Calculated properties

According to B1WC, a Mn_Te center in InSiTe3 (P-31m, No. 162) (1/18 substitution) has a net spin moment of the cell of 3 μB and a largest spin moment on one atom of 4.080 μB. According to HSE06, an In_Ta center in Ba2LaTaO6 (R-3, No. 148) (1/4 substitution) has a calculated widest gap near the Fermi level of 4.656 eV and a calculated gap between filled and empty levels of 0.000 eV. At the vdW-DF-C09 level, Pt5NiAl9 (P3m1, No. 156) shows a density of states within about 0.4 eV of the Fermi level of 0.205 states/eV per atom. According to HSE06, the (110) surface of Sc5SiS4 (I4/m, No. 87) (17.5 Å thick) has a work function of 2.5 eV. According to r²SCAN+D3(BJ), a neutral Y vacancy (site 1 of 2) in Y2H2BrI3 (P3m1) (32-atom cell, from the pure elements) has a formation energy of 9.5 eV. According to PBEsol, ZrNbMn4 (P-3m1, No. 164) has a lowest optical phonon at the zone centre (negative if imaginary) of 89.40 cm⁻¹. According to PBEsol, the (100) surface of Au2In (Cmc21, No. 36) (4.4 Å thick) (remark: doubtful: the cells may differ in a second way, such as a distortion that only some of them made, so their differences needn't come from the stated change) has a density of states within about 0.2 eV of the Fermi level of 0.329 states/eV per atom. At the OFR2 level, RbO3 (P21/c) shows a density of states within about 0.4 eV of the Fermi level of 0.633 states/eV per atom.